Simulation summary

Within PBEsol on r2SCAN geometries, a Zr dopant on a Ta site (Zr_Ta) in tantalum disilicide (TaSi2) (P6_222, no. 180) (remark: not checked against measurements) is found to have a solution energy of Zr relative to bulk Zr and bulk Ta of -0.20 eV.
Within r2SCAN molecular dynamics, one impact of a neutral 50 eV Ar atom on rearranged form of amorphous SiO2 with F (incident along the normal, aimed at a point 0.1 Å from the middle of the widest gap between the top atoms, on a line that passes 1.84 Å from F 0.5 Å below the top and 1.56 Å from O 1.2 Å below the top, slab at 0 K, depths below the host's highest atom, negative above it) (remark: the total energy wasn't well conserved; one trajectory, not a mean; a learned potential made the glass) is found to have a lattice kinetic energy of the slab at time 61.8 fs of 16.35 eV, a lattice kinetic energy of the slab at time 180.7 fs of 15.94 eV and a lattice kinetic energy of the slab at time 335.5 fs of 13.02 eV.
A Ga–N defect pair (Ga_Si–N_C) in 4H-carborundum (4H polytype, charge 0, on the Si site with 4 C at 1.89 to 1.90 Å and the C site with 4 Si at 1.88 to 1.90 Å, atom: N with 3 Si at 1.85 Å and 1 Ga at 2.09 Å, part of the defect) was studied in r2SCAN meta-GGA, where its QTAIM atomic charge of N in the ground state equals -2.22 e.
Within RPBE, diffusion of the pair of substitutional Cl and a vacancy on N sites in bulk rock-salt TiN (remark: not checked against measurements) is found to have a migration energy of 3.32 eV.
Within PBEsol on HSE06 geometries, Ga on Hf's site next to W on Hf's site in HfZrO4 (Pc) (polar orthorhombic phase, Hf and Zr in alternate (001) planes, charge -1, spin 1, about C1 symmetry, nucleus: Zr with 7 O at 2.08 to 2.29 Å, 3.38 Å from the atom with the most spin) is found to have a local spin population from Voronoi analysis of 0.012 electrons.
Within r2SCAN+rVV10//rev-vdW-DF2, the reaction Ni(CO)* → Ni* + CO* on Ni/Si-terminated NiSi(010) (axes b < a < c) (remark: the same calculation in rev-vdW-DF2 missed its lab check; the surface itself rearranges; no saddle was found on the path) is found to have an E_max(proposed path) − E(adsorbed reactant) of 0.54 eV.
Within BEEF-vdW on rev-vdW-DF2 geometries, an ordered monolayer of the alcohol C8H18O (R-OH → RO* + ½ H2, R = octyl) on bare Al(111) substrate (coverage 4.15 molecules nm⁻², 2 per surface cell) (remark: this kind of calculation missed its lab check; such changes were mostly too negative; a thicker slab binds a little more weakly) is found to have a ΔΦ of -1.46 eV.
Within optB88-vdW//rev-vdW-DF2, AlH2(Me-amd) adsorbed on the Ni(111) surface (Me-amd: N,N'-dimethylacetamidinate) (remark: the same calculation in rev-vdW-DF2 missed its lab check on binding energies; some starts fell apart, so it may be short-lived) is found to have a harmonic Gibbs free energy of adsorption at 10 Pa and 300 °C of -0.26 eV and a harmonic Gibbs free energy of adsorption at 10 Pa and 400 °C of 0.05 eV.
The reaction Ta-O + CH3OH → Ta-OCH3 + H-O of one molecule with one Ta-O bond in vitreous Ta2O5 (final state of the reaction at one typical site: 2.03 Å bond, attacked Ta with 6 O neighbors, leaving O with 3 Ta neighbors, angles to the bond 130° and 135°) was studied in r2SCAN+rVV10 (remark: a learned potential made the glass; other bonds change too; the attacked bond doesn't fully break), where its interatomic distance from the attacked Ta center to the leaving-group O equals 2.41 Å, its d(Ta–O) between the attacked atom and the O from the molecule equals 2.09 Å, its separation between the incoming molecule's O and the transferred H equals 2.67 Å and its interatomic distance between the departing O and the migrating H equals 0.99 Å.
gaseous PCl2(hmds) (name: (bis(trimethylsilyl)amino)dichlorophosphine) was studied in binary-encounter-Bethe (BEB) theory on G0W0 levels//ωB97X-D3(BJ) (remark: this method missed its lab check), where its peak electron-impact total ionization cross section (TICS) equals 38.4 Å².
An O atom (bonded to 1 In and 2 Ga; 3.89 Å from the defect) at an O vacancy with one H 3.7 Å away (charge -1; as H on metal; the missing O was bonded to 2 In and 1 Ga; the metals nearest to the vacant site are In at 2.0 Å, In at 2.0 Å, In at 3.4 Å, In at 3.4 Å and In at 3.5 Å) in indium gallium oxide (amorphous, 3 In per 1 Ga) was studied in LAK on r2SCAN geometries (remark: such values missed their lab check; a learned potential made the glass; metals trap two of the electrons, and in HSE06 such forms are almost never as stable as charge +1), where its C_Q(¹⁷O) equals 4.67 MHz.
Within optB86b-vdW on r2SCAN geometries, vacancy-mediated migration of Ga in Ti2AlN (P6_3/mmc, no. 194) (Al-site substitutional–vacancy pair, vacancy also on the Al site) (remark: not checked against measurements; activation energies built on it missed their lab check) is found to have a migration energy in the (001) plane of 0.72 eV and a highest transition-state energy among the impurity hops, referenced to the ground-state impurity–vacancy complex of 0.64 eV.
the reaction MoO2Br2* + Al* → MoO2Br* + AlBr* on Mo(110) precovered with 14.3 Al per nm² (1.12 nm² surface supercell) was studied in harmonic transition-state theory on optB88-vdW//rev-vdW-DF2 (remark: the same calculation in rev-vdW-DF2 missed its lab check on clean surfaces' barriers; an adsorbed state may be short-lived; it may split as it lands; may be too fast, as any rise to the separated fragments isn't counted), where its log10 of the forward rate constant in site⁻¹ s⁻¹ at 200 °C and unit coverages equals 8.2, its log10 of the forward rate constant in site⁻¹ s⁻¹ at 300 °C and unit coverages equals 9.0 and its log10 of the forward rate constant in site⁻¹ s⁻¹ at 400 °C and unit coverages equals 9.6.
the transition state for diffusion of O into the Ru(10-10) surface (the most weakly bound atom of an adsorbed layer of 14.4 O atoms/nm² (10 per cell), with the others left on the surface, between its most stable site up to 2.15 Å deep and that 2.15 to 4.3 Å deep) was studied in rev-vdW-DF2, where its O vibrational frequency (lower of two transverse modes, frozen lattice) equals 611 cm-1 and its frozen-host vibration frequency of the oxygen atom for the harder of its two modes transverse to the path equals 734 cm-1.
Within r2SCAN meta-GGA, an O atom (bonded to 3 Ga; 2.68 Å from the defect) (the higher in shift of 2 such) at an O vacancy with one H 2.5 Å away (charge -1; as H on metal; the missing O was bonded to 3 Ga; the metals nearest to the vacant site are Ga at 1.1 Å, Ga at 1.6 Å, Ga at 2.5 Å, Ga at 3.1 Å and Ga at 3.4 Å) in amorphous-phase Ga2O3 (remark: not checked against measurements; a learned potential made the glass; metals trap two of the electrons; without the cell's charged background, about 0.2 eV higher per unit of positive charge; with the core hole its sign may differ) is found to have an O 1s XPS binding energy shift (initial-state approximation) referenced to the mean of all O sites in the defect-free film of -0.35 eV and an initial-state O 1s core-level binding energy shift relative to the same atom in the defect-free structure of -0.02 eV.
Within HSE06 hybrid DFT, a Sb dopant on an Y site (Sb_Y) in cubic yttrium(III) oxide (Ia-3, no. 206) (minimum-energy configuration at every charge state) (remark: not checked against measurements) is found to have a hydrostatic strain-induced shift in formation energy for charge state q = 0 at ΔV/V = -1.5% of 32 meV, a hydrostatic strain-induced shift in formation energy for charge state q = 0 at ΔV/V = +1.5% of -37 meV, an E_f(ε) − E_f(0) for charge state q = 0, biaxial strain ε = -2% in the (001) plane, most favorable orientation of 29 meV, an E_f(ε) − E_f(0) for charge state q = 0, biaxial strain ε = +2% in the (001) plane, most favorable orientation of -63 meV, a strain-induced shift in formation energy for the lowest-energy defect orientation, uniaxial stress along [110], -1% strain, q = 0 of 6 meV and a strain-induced shift in formation energy for the lowest-energy defect orientation, uniaxial stress along [110], +1% strain, q = 0 of -14 meV.